Formula	Symmetry	Method	Remark	Result
cubic ScS(100)/orthorhombic YScO3(100) stack	-	r2SCAN+rVV10 with HSE06 band edges	this method failed a lab check: a barrier's change between two metals on one substrate	Schottky barrier Φn 1.70 eV; Schottky barrier Φp 4.61 eV
Ta3Ag on an a-SiO2 substrate	-	r2SCAN with HSE06 band edges	a learned potential made the glass; doubtful	Schottky barrier Φp 5.35 eV
cubic GaN(110)/cubic MgSe2(100), fit 3	-	r2SCAN+rVV10	-	interface separation energy 1.46 J/m²; smallest cross-interface atomic separation 2.15 angstrom; potential step due to the interface dipole -0.395 eV
hexagonal InGaO3(11-20)/tetragonal BaTiO3(110)	-	r2SCAN+rVV10	-	interface separation energy 1.46 J/m²; smallest cross-interface atomic separation 1.89 angstrom; potential step due to the interface dipole -0.274 eV
orthorhombic BaMgF4(010)/cubic BaSnO3(100), fit 3	-	r2SCAN+rVV10	-	interface separation energy 1.14 J/m²; smallest cross-interface atomic separation 2.08 angstrom; potential step due to the interface dipole 0.897 eV
monoclinic NbSb2(20-1)/triclinic HfZrO4(001) [baddeleyite (001)] stack	-	r2SCAN+rVV10 with HSE06 band edges	this method failed a lab check: a barrier's change between two metals on one substrate	Schottky barrier Φn 1.60 eV; Schottky barrier Φp 3.77 eV
rhombohedral Ba2PCl(0001)/trigonal BaMg2Sb2(0001), fit 2	-	r2SCAN+rVV10	-	interface separation energy 0.512 J/m²; smallest cross-interface atomic separation 2.37 angstrom; potential step due to the interface dipole -0.0260 eV
YOBr/MgAl2S4 heterobilayer	-	r2SCAN+rVV10 with HSE06 band edges	this method failed a lab check: barrier for holes	VBO (MgAl2S4 − YOBr) 2.06 eV
monoclinic Ba3As14(010)/orthorhombic ZrGeTe4(010) junction	-	r2SCAN+rVV10 with HSE06 band edges	-	VBO (Ba3As14 − ZrGeTe4) -0.889 eV; CBO (Ba3As14 − ZrGeTe4) 0.231 eV
hexagonal ZnO(10-10)/tetragonal RbAlF4(001) junction, fit 2	-	r2SCAN+rVV10 with HSE06 band edges	-	VBO (ZnO − RbAlF4) 1.17 eV; CBO (ZnO − RbAlF4) -5.97 eV
cubic Ag(111)/tetragonal Ba2CaWO6(101), fit 3	-	r2SCAN+rVV10	this method failed a lab check: work of separation	interface separation energy 0.642 J/m²
a-Ba2Nb2O7/4H-SiC	-	r2SCAN with hybrid band edges	a learned potential made the glass; this method failed a lab check: barrier for electrons	electron barrier height -0.182 eV
rhombohedral NaErS2(10-14)/trigonal Ag2BaS2(0001) junction, fit 3	-	r2SCAN+rVV10 with HSE06 band edges	4f levels left out	VBO (NaErS2 − Ag2BaS2) -0.398 eV; CBO (NaErS2 − Ag2BaS2) 0.754 eV
(001) Sc3Ga4 surface	Immm	GGA-PBEsol	-	workfunction 2.83 eV
tetragonal CaWO4(001)/tetragonal Zr3GeO8(001) junction	-	r2SCAN+rVV10 with HSE06 band edges	-	VBO (CaWO4 − Zr3GeO8) -0.155 eV; CBO (CaWO4 − Zr3GeO8) -0.290 eV
trigonal BaMg2As2(0001)/orthorhombic La3TaO7(110) junction	-	r2SCAN+rVV10 with HSE06 band edges	-	VBO (BaMg2As2 − La3TaO7) 2.82 eV; CBO (BaMg2As2 − La3TaO7) -0.539 eV